Computed values

DFT (r2SCAN) predicts that ordered Sn0.5Ge0.5 (P6_3/mmc) (remark: doubtful: it includes the strain energy of another functional's geometry) has a formation energy of 0.3 eV/atom.
DFT-PBE predicts that NaLaTi2O6 (I-42m) (-0.75% axial strain in the [001] direction) has an energy relative to the unstrained cell of 0.535 meV/atom and a uniaxial stress, positive in tension of -1.969 GPa.
DFT (LDA) predicts that Pb2AlNbO6 (Pmm2) has a hole mass (harmonic mean over directions) of 0.449 m_e.
DFT-PBEsol gives NiPt (P-6m2) (cell parameters taken from NiAg) a net magnetic moment of 0.5 μB/atom. Experimentally, unstrained NiPt (disordered, Fm-3m) has a saturation moment per atom of 0.25 μB (disordered, vibrating sample magnetometer).
HSE06@PBE predicts that LaNbSe4 (I41/a) (-3% biaxial strain in the (001) plane, other dimensions held) has a theoretical band gap of 1.7 eV.
optB88-vdW gives HfZn (Pm-3m) a volume of 18 Å³/atom.
PBE0 gives double perovskite LiSr2ReO6 (Fm-3m) a theoretical band gap of 3.8 eV.
DFT-PBEsol gives ordered Hf0.75Ti0.25C (Cmmm) (sheared by +4.5% between the [010] and [100] axes) a theoretical band gap of 0.0 eV.
LAK predicts that InCoF4 (P-43m) has a net magnetic moment of 0.4 μB/atom.
GFN1-xTB (tight binding) gives Al3P2As (P-3m1) a volume of 17 Å³/atom.
LAK predicts that GeSiCSn (Pm) (-1% biaxial strain in the (010) plane) has a density of states within about 0.2 eV of the Fermi level of 0.286 states/eV per atom.
r2SCAN+rVV10 predicts that Bi2TaNb3Ge4Sb2 (I4mm) has a density of states within about 0.4 eV of the Fermi level of 0.264 states/eV per atom.
DFT (LDA) gives cubic SrZrO3 (Pm-3m) (at 6 GPa) a theoretical smallest direct gap of 3.541 eV.
DFT-PBEsol gives half-Heusler ScPdSb a shear modulus (Hill average) of 51.23 GPa, a Young's modulus (Hill average) of 133.3 GPa, an elastic constant C11 of 164.9 GPa, an elastic constant C12 of 85.36 GPa and an elastic constant C44 of 60.68 GPa.
MACE-MPA-0 (machine-learned potential) predicts that ordered Mg0.4Zn0.6O (R3m) ((10-10) biaxial strain, ε = -3%) has a volume of 12 Å³/atom.
DFT-PBEsol gives Sb2TiAlO6 (Pmm2) (at a pressure of 7.5 GPa) a volume of 11 Å³/atom.